| Compound | Symmetry | System | Theory | Remark | Result |
|---|---|---|---|---|---|
| Os | P63/mmc | Ir migration by the vacancy mechanism, on Os's site, paired with a vacancy of Os | DFT (r2SCAN) | - | net Bader charge of the Ir atom in the transition state -0.34 e; local magnetic moment on Ir in the transition state 0 μB; saddle-point relaxation volume -0.6 Å³; minimum Ir-Os distance at the transition state 2.68 Å |
| interstitial fluorine impurity just beneath the (111) face of molybdenum | - | 5.8 F/nm² adlayer (3 per cell), weakest-bound atom placed in its most stable position at most 2.15 Å beneath the surface, all others adsorbed | rev-vdW-DF2 | - | greatest distance moved by a host atom under the combined influence of the cell's F atoms 1.22 Å; substrate distortion energy E_dist per cell from all fluorine atoms combined 3.57 eV |
| Li and Ta co-doped wurtzite GaN (12.5% and 12.5% of cation sites, respectively) | - | unstressed, disorder represented by a single Ga36Li6Ta6N48 quasirandom cell | r2SCAN+rVV10 | - | average bond length l_av of Li 2.019 Å |
| single H substituting for one O in amorphous In–Si oxide of composition In:Si = 14:1 | - | averaged over sites | DFT (r2SCAN) | a learned potential made the glass; not checked against measurements; only 6 of 12 sites gave a value | ΔE_fill per H from H2 gas, empty vacancy q = 0, filled vacancy q = +1, E_F at CBM (negative = energetically favourable) -0.76 eV |
| C2H4 adsorption on the pristine TiN(111) slab with Ti termination | - | associative (non-dissociative) adsorption at 1.08 nm⁻² | vdW-DF2 | at best metastable, as a reacted form is lower in r2SCAN+rVV10 | shortest C-Ti bond length between adsorbate and surface 2.29 Å |
| first transition state in the aqueous cleavage of the Ge-Ge bond of Ge(GeH3)(OH)2-GeH3 (a cluster model of germanium) by OH⁻ | - | 6 further explicit waters, etchant at 1 mol/L, associative path; at this point: Ge-O forms and H transfer | B3LYP-D4/C-PCM | - | Ge-Ge bond distance (bond to the leaving group) 2.440 Å; absolute value of the imaginary frequency 879 cm⁻¹; r(Ge–O, forming) 2.884 Å; angle between the forming bond and the leaving-group bond 76 degrees |
| SiH4(ads) → SiH3(ads) + H(ads) on Mo3Si(110) (Si termination, F precoverage 17.7 nm⁻²) | - | 1.35 nm² surface supercell | r2SCAN+rVV10//rev-vdW-DF2 | the same calculation in rev-vdW-DF2 missed its lab check on clean surfaces' barriers; the surface itself rearranges; the layer rearranges into a higher form than its reference, and a lower one may exist; the barrier may be too high, as the path starts above the reactants' lowest state | reverse barrier height, E_b,rev, from products at infinite separation on the surface 0.59 eV |
| Ti2AlN | P63/mmc | Cl migration by the interstitial mechanism, in the slowest direction, along [001] | RPBE + harmonic transition-state theory on rescaled r2SCAN geometries and vibrations | not checked against measurements; one saddle of the network is mostly a move of host atoms, with an assumed prefactor; most of the impurity would be trapped at vacancies, so a measured diffusivity would be lower | log10 of the diffusion coefficient in m²/s at 100 °C -67.8; log10 of the diffusion coefficient in m²/s at 400 °C -39.9; log10 of the diffusion coefficient in m²/s at 800 °C -27.0; activation energy for diffusion from the Arrhenius slope at 400 °C 4.62 eV; log10 of the diffusion pre-exponential factor D_0 (m²/s) at 400 °C -5.3 |